First-principles data

Q: What does EAM (force field) give for W$_{2}$CuPd$_{3}$ in Pmm2?
A: The minimum optical phonon frequency ω$_{min}$ at the Γ point (imaginary modes negative) is -25.63 1/cm.

Task: estimate the PET-OMat-S (machine-learned potential) result for MoPt2 in Immm (-1% uniaxial strain along [100]).
Answer: minimum optical phonon frequency ω$_{min}$ at the Γ point (imaginary modes negative) 99.03 1/cm

Q: What does HSE give for Hf$_{3}$TiIn in Imm2?
A: The minimum optical phonon frequency ω$_{min}$ at the Γ point (imaginary modes negative) is 37.00 1/cm.

Task: estimate the GGA-PBEsol result for Cd2Mg2S3Se in Pmm2 (at 1 GPa).
Answer: minimum optical phonon frequency ω$_{min}$ at the Γ point (imaginary modes negative) 42.29 1/cm, ⟨ε$_{∞}$⟩ 5.294 and polarization-averaged long-wavelength refractive index 2.301

Task: estimate the GGA-PBEsol result for Cs$_{2}$TeCl$_{4}$I$_{2}$ in I4/mmm (under 3 GPa).
Answer: minimum optical phonon frequency ω$_{min}$ at the Γ point (imaginary modes negative) 29.03 1/cm, ⟨ε$_{∞}$⟩ 5.903 and polarization-averaged long-wavelength refractive index 2.430

Q: What does AM05 give for Sr$_{2}$AuCu in Fm$\bar{3}$m?
A: The minimum optical phonon frequency ω$_{min}$ at the Γ point (imaginary modes negative) is 54.66 1/cm.

Task: estimate the LDA result for LaHBrI in R3m.
Answer: minimum optical phonon frequency ω$_{min}$ at the Γ point (imaginary modes negative) 88.42 1/cm

Q: What does r²SCAN give for InAl3P2As2 in R3m (+2% biaxial strain in the (0001) plane)?
A: The minimum optical phonon frequency ω$_{min}$ at the Γ point (imaginary modes negative) is 55.56 1/cm, the ⟨ε$_{∞}$⟩ is 8.447 and the polarization-averaged long-wavelength refractive index is 2.906.

Task: estimate the GGA-PBEsol result for La3AlS in Pm-3m (on the lattice of La3ScS).
Answer: minimum optical phonon frequency ω$_{min}$ at the Γ point (imaginary modes negative) -30.87 1/cm

Q: What does MACE-MPA-0 (machine-learned potential) give for ScAuTe$_{2}$ in R3m?
A: The minimum optical phonon frequency ω$_{min}$ at the Γ point (imaginary modes negative) is 43.52 1/cm.

Q: What does HSE give for Li$_{2}$BaGeSe$_{2}$S$_{2}$ in Fmm2?
A: The minimum optical phonon frequency ω$_{min}$ at the Γ point (imaginary modes negative) is 71.77 1/cm.

Task: estimate the MACE-MPA-0+D3(BJ) (machine-learned potential) result for stannite Cu2HgGeS4 in I-42m (+3.38% shear strain between [001] and [110]).
Answer: minimum optical phonon frequency ω$_{min}$ at the Γ point (imaginary modes negative) 36.44 1/cm

Q: What does r²SCAN give for WMoIrCo in Pmmm (-1.2% equibiaxial strain in (001))?
A: The minimum optical phonon frequency ω$_{min}$ at the Γ point (imaginary modes negative) is 127.8 1/cm.

Q: What does r²SCAN give for LiVS$_{3}$ in Cm?
A: The minimum optical phonon frequency ω$_{min}$ at the Γ point (imaginary modes negative) is 109.4 1/cm, the ⟨ε$_{∞}$⟩ is 5.753 and the polarization-averaged long-wavelength refractive index is 2.399.

Q: What does GGA-PBEsol give for thallium(I) hexafluoroantimonate in R$\bar{3}$m?
A: The minimum optical phonon frequency ω$_{min}$ at the Γ point (imaginary modes negative) is -31.09 1/cm, the ⟨ε$_{∞}$⟩ is 2.463, the polarization-averaged long-wavelength refractive index is 1.569 and the birefringence n$_{∥}$ − n$_{⊥}$ relative to the optic axis is 0.026.

Task: estimate the SevenNet-0 (machine-learned potential) result for AuAs$_{3}$O$_{8}$ in C2/m.
Answer: minimum optical phonon frequency ω$_{min}$ at the Γ point (imaginary modes negative) 34.03 1/cm

Task: estimate the rVV10 result for SeTe$_{2}$ in P1 (+1% equibiaxial strain in (001)).
Answer: minimum optical phonon frequency ω$_{min}$ at the Γ point (imaginary modes negative) 45.71 1/cm

Task: estimate the GGA-PBEsol result for Al$_{3}$As$_{2}$Sb in I$\bar{4}$m2 (+0.75% equibiaxial strain in (110)).
Answer: minimum optical phonon frequency ω$_{min}$ at the Γ point (imaginary modes negative) 68.23 1/cm, orientation-averaged phonon thermal conductivity at 300 K 33.77 W/(m K), lattice thermal conductivity perpendicular to the c axis at 300 K 38.32 W/(m K) and directionally averaged lattice thermal conductivity at 300 K without isotope scattering 34.20 W/(m K)

Task: estimate the GGA-PBEsol result for TlLaSTe in R3m.
Answer: minimum optical phonon frequency ω$_{min}$ at the Γ point (imaginary modes negative) 46.38 1/cm, orientation-averaged phonon thermal conductivity at 300 K 1.014 W/(m K), lattice thermal conductivity perpendicular to the c axis at 300 K 1.135 W/(m K), κ$_{L}$ along the c axis at 300 K 0.773 W/(m K) and directionally averaged lattice thermal conductivity at 300 K without isotope scattering 1.018 W/(m K)

Task: estimate the r²SCAN result for YAlF$_{6}$ in Fm$\bar{3}$m.
Answer: minimum optical phonon frequency ω$_{min}$ at the Γ point (imaginary modes negative) -25.45 1/cm, ⟨ε$_{∞}$⟩ 1.887, polarization-averaged long-wavelength refractive index 1.374 and birefringence n$_{∥}$ − n$_{⊥}$ relative to the optic axis 0.000

Q: What does BLYP give for HgPdAu6 in I4/mmm?
A: The minimum optical phonon frequency ω$_{min}$ at the Γ point (imaginary modes negative) is 48.48 1/cm.

Task: estimate the optPBE-vdW result for In4P3Sb in Amm2.
Answer: minimum optical phonon frequency ω$_{min}$ at the Γ point (imaginary modes negative) 30.30 1/cm

Q: What does HSE give for dicobalt nitride in Pnnm (+2.4% equibiaxial strain in (001))?
A: The minimum optical phonon frequency ω$_{min}$ at the Γ point (imaginary modes negative) is -90.57 1/cm.

Q: What does HSE give for ZrCu2Hg in Fm-3m (on the lattice of ZrCu2Zn)?
A: The minimum optical phonon frequency ω$_{min}$ at the Γ point (imaginary modes negative) is 150.2 1/cm.